Computed values

ωB97M-V//ωB97X-D3(BJ) predicts that gaseous Mo(OAc)2 (name: bis(acetato)molybdenum) (remark: a ground state's spin is unsure) has a change in the anion's energy on relaxing from the neutral's geometry of 0.04 eV.